First-principles data

indium and tantalum co-doped tetragonal-phase Hf0.5Zr0.5O2 (P42/nmc), at 3.12% and 3.12% of cation sites, respectively, 0 GPa, Hf15Zr15InTaO64 quasirandom supercell, single configuration; r²SCAN+rVV10 (remark: this method missed its lab check); total energy relative to the ferroelectric orthorhombic phase (Pca21) 53.9 meV per formula unit
aluminum and tantalum co-doped tetragonal-phase HfO2 (P42/nmc), at 3.12% and 3.12% of cation sites, respectively, 0 GPa, Hf30AlTaO64 quasirandom supercell, single configuration; DFT-r2SCAN (remark: the same calculation in r2SCAN+rVV10 missed its lab check; the tetragonal cell is distorted, and is tetragonal only on average); total energy relative to the ferroelectric orthorhombic phase (Pca21) 48.7 meV per formula unit
monoclinic P21/c ZrO2 doped with 9.38% Ti on the cation sites, 0 GPa, Zr29Ti3O64 quasirandom supercell, single configuration; HSE06 on r²SCAN+rVV10 geometries (remark: not checked against measurements); total energy relative to the ferroelectric orthorhombic phase (Pca21) -60.3 meV per formula unit
Y,Ta co-doped antipolar orthorhombic Pbca HfO2 with 12.5% Y and 12.5% Ta on the cation sites, 0 GPa, Hf24Y4Ta4O64 quasirandom supercell, single configuration; DFT-r2SCAN (remark: not checked against measurements); total energy relative to the ferroelectric orthorhombic phase (Pca21) -11.8 meV per formula unit
(Gd,Sc):HfO2, tetragonal P42/nmc, 6.25% Gd plus 6.25% Sc cation-site substitution with compensating vacancies on 3.12% of O sites, 0 GPa, Hf28Gd2Sc2O62 quasirandom supercell, single configuration; HSE06 on r²SCAN+rVV10 geometries (remark: the same calculation in r2SCAN+rVV10 missed its lab check; the tetragonal cell is distorted, and is tetragonal only on average); total energy relative to the ferroelectric orthorhombic phase (Pca21) -9.7 meV per formula unit
tetragonal (P42/nmc) HfO2 with Al on 12.5% of the cation sites, Ti on 6.25% of the cation sites and compensating vacancies on 3.12% of the O sites, stress-free, one quasi-random Hf26Al4Ti2O62 cell; DFT-PBEsol (remark: the same calculation in r2SCAN+rVV10 missed its lab check; the polar phase is strongly distorted; the tetragonal cell is distorted, and is tetragonal only on average); total energy relative to the ferroelectric orthorhombic phase (Pca21) -42.3 meV per formula unit
tetragonal (P42/nmc) HfO2 with Ce on 12.5% of the cation sites, with the dopants filling adjacent cation planes in turn, normal to the polar phase's c axis, stress-free, Hf28Ce4O64 cell; HSE06 on r²SCAN+rVV10 geometries (remark: the same calculation in r2SCAN+rVV10 missed its lab check; the tetragonal cell is distorted, and is tetragonal only on average); total energy relative to the ferroelectric orthorhombic phase (Pca21) 41.6 meV per formula unit
Lu,Nb co-doped antipolar orthorhombic Pbca ZrO2 with 3.12% Lu and 3.12% Nb on the cation sites, 0 GPa, Zr30LuNbO64 quasirandom supercell, single configuration; DFT-r2SCAN (remark: not checked against measurements); total energy relative to the ferroelectric orthorhombic phase (Pca21) -9.9 meV per formula unit
antipolar Pbca HfO2 co-doped with 3.12% La on the cation sublattice and 1.56% F on the anion sublattice, 0 GPa, Hf31LaO63F quasirandom supercell, single configuration; DFT-PBEsol (remark: not checked against measurements); total energy relative to the ferroelectric orthorhombic phase (Pca21) -15.8 meV per formula unit
monoclinic P21/c Hf0.5Zr0.5O2 doped with 18.8% Ti on the cation sites, 0 GPa, Hf13Zr13Ti6O64 quasirandom supercell, single configuration; HSE06 on r²SCAN+rVV10 geometries (remark: not checked against measurements); total energy relative to the ferroelectric orthorhombic phase (Pca21) -77.3 meV per formula unit
ZrO2 + 6.25 at.% Er (cation basis), orthorhombic Pbca, antipolar, with 1.56% of O sites empty to balance the dopant charge, 0 GPa, Zr30Er2O63 quasirandom supercell, single configuration; r²SCAN+rVV10 (remark: not checked against measurements); total energy relative to the ferroelectric orthorhombic phase (Pca21) -9.2 meV per formula unit
tin-doped o-HfO2 (Pbcn), dopant content 12.5% of cation sites, 0 GPa, Hf28Sn4O64 quasirandom supercell, single configuration; r²SCAN+rVV10 (remark: not checked against measurements); total energy relative to the ferroelectric orthorhombic phase (Pca21) 19.4 meV per formula unit
germanium-doped o-Hf0.5Zr0.5O2 (Pbcn), dopant content 3.12% of cation sites, 0 GPa, Zr16Hf15GeO64 quasirandom supercell, single configuration; DFT-r2SCAN (remark: not checked against measurements); total energy relative to the ferroelectric orthorhombic phase (Pca21) 32.7 meV per formula unit
tetragonal (P42/nmc) HfO2 with Si on 6.25% of the cation sites, with the dopants filling adjacent cation planes in turn, normal to the polar phase's b axis, stress-free, Hf30Si2O64 cell; DFT-r2SCAN (remark: the same calculation in r2SCAN+rVV10 missed its lab check; the tetragonal cell has distorted in this method); total energy relative to the ferroelectric orthorhombic phase (Pca21) -9.5 meV per formula unit
HfO2 + 6.25 at.% Nd (cation basis), orthorhombic Pbca, antipolar, with 1.56% of O sites empty to balance the dopant charge, 0 GPa, Hf30Nd2O63 quasirandom supercell, single configuration; DFT (LDA) (remark: not checked against measurements); total energy relative to the ferroelectric orthorhombic phase (Pca21) -9.6 meV per formula unit
monoclinic ZrO2 (P21/c) with La on 6.25% of its metal sites, 1.56% of its O sites vacant as charge compensation and an extra 1.56% vacant without it, 0 GPa, Zr30La2O62 quasirandom supercell, single configuration; DFT-r2SCAN (remark: not checked against measurements); total energy relative to the ferroelectric orthorhombic phase (Pca21) -23.7 meV per formula unit